{"formula": "Si3C", "sg": "P-3m1", "case": "neutral C vacancy, 32-atom cell", "xc": "DFT (r2SCAN)", "mean density of states in a window of roughly ±0.4 eV centred on E_F [states/eV per atom]": 0.150}
{"formula": "Sr3YZn4 intermetallic", "sg": "No. 123", "xc": "HISS", "mean density of states in a window of roughly ±0.2 eV centred on E_F [states/eV per atom]": 0.592}
{"formula": "Pb2Sn4CdHgTe8", "sg": "Fmmm", "xc": "hybrid DFT (HSE06)", "remark": "doubtful: it includes the strain energy of another functional's geometry", "mixing energy relative to PbSn2HgTe4 and PbSn2CdTe4 in the Pmmm structure [meV per atom]": -0.621}
{"formula": "strontium silicide SrSi2", "sg": "No. 166", "case": "neutral silicon vacancy (VSi) (site 1 of 2), calculated in a cell of 24 atoms", "xc": "DFT (r2SCAN)", "mean outward relaxation of the nearest neighbours around the defect [Å]": 0.241, "largest displacement of a host atom [Å]": 0.250}